GGA-PBE run on Au3PS3 (R3c), neutral P vacancy, 28-atom cell (remark: doubtful: the moment doesn't fit the electron count, so bands are partly filled on this k-mesh) finished: M_tot per cell = 1.222 μB, maximum spin magnetic moment on a single atom = 0.207 μB
GGA-PBEsol run on InAl5P3As3 (Cm) finished: cell volume per atom = 22 Å³ per atom
r²SCAN run on TaNbCN (I-4m2) finished: cell volume per atom = 11 Å³ per atom
rev-vdW-DF2 run on TiSSe (P-3m1), point defect Br_S, on 1 of 8 sublattice sites (remark: doubtful) finished: density of electronic states g(E) within roughly 0.4 eV on either side of the Fermi level = 0.451 states/eV per atom
r²SCAN run on SrCu4As2 (R-3m), S substituting for As, 25% S finished: cell length a = 4.131 Å, c-axis length = 24.18 Å, ⟨d⟩ from the doped site to its 4 NNs = 2.535 Å, relative change in volume per atom = 1.373 %
GGA-PBEsol run on In3AsSb2 (I-4m2), (100)-oriented surface, 4.5 Å thick film finished: surface formation energy = 0.4 J/m²
r²SCAN run on ZrHfCs4IBr11 (Cm) (remark: doubtful: it includes the strain energy of another functional's geometry) finished: enthalpy of mixing ΔH_mix from the R-3m end members Cs4HfZrI12 and Cs4HfZrBr12 = 3.164 meV/atom
r2SCAN+rVV10 run on Cr2ZnO4 (I4_1/amd), neutral point defect V_Cr, periodic cell with 28 atoms finished: M_tot per cell = 2 μB, maximum spin magnetic moment on a single atom = 2.406 μB